{"formula": "Ta2AlC", "sg": "No. 194", "case": "F at an interstitial site, at 1 bar F2, assuming no compound formation", "xc": "RPBE on rescaled r2SCAN geometries", "remark": "not checked against measurements; beyond the dilute limit, so only a formal value", "log10 of the solubility in F atoms per host atom (100 °C)": 18.7, "log10 of the solubility in F atoms per host atom (400 °C)": 8.4, "log10 of the solubility in F atoms per host atom (800 °C)": 3.7}
{"formula": "Au", "sg": "No. 225", "case": "F bound to a monovacancy, equilibrium vacancies, 1 bar HF + 1 bar H2, compound formation excluded", "xc": "RPBE on rescaled r2SCAN geometries", "remark": "not checked against measurements; it has a very soft mode at the vacancy, so its vibrations are rough", "log10 of the solubility in F atoms per host atom (100 °C)": -28.4, "log10 of the solubility in F atoms per host atom (400 °C)": -16.9, "log10 of the solubility in F atoms per host atom (800 °C)": -11.5}
{"formula": "Nb", "sg": "Im-3m", "case": "F trapped at a vacancy, vacancies in equilibrium, under 1 bar of F2, if no compound forms", "xc": "r2SCAN meta-GGA", "remark": "not checked against measurements; beyond the dilute limit, so only a formal value", "log10 of the solubility in F atoms per host atom (100 °C)": 11.7, "log10 of the solubility in F atoms per host atom (400 °C)": 5.1, "log10 of the solubility in F atoms per host atom (800 °C)": 2.1}
{"formula": "Ti2AlC", "sg": "No. 194", "case": "F at an interstitial site, at 1 bar F2, assuming no compound formation", "xc": "r2SCAN meta-GGA", "remark": "not checked against measurements; beyond the dilute limit, so only a formal value", "log10 of the solubility in F atoms per host atom (100 °C)": 38.8, "log10 of the solubility in F atoms per host atom (400 °C)": 19.6, "log10 of the solubility in F atoms per host atom (800 °C)": 10.8}
{"formula": "TiTaN2", "sg": "No. 141", "case": "F at an interstitial site, at 1 bar F2, assuming no compound formation", "xc": "PBEsol on rescaled r2SCAN geometries", "remark": "not checked against measurements; the real crystal is probably full of vacancies, unlike this ideal one", "log10 of the solubility in F atoms per host atom (100 °C)": -33.6, "log10 of the solubility in F atoms per host atom (400 °C)": -20.4, "log10 of the solubility in F atoms per host atom (800 °C)": -14.2}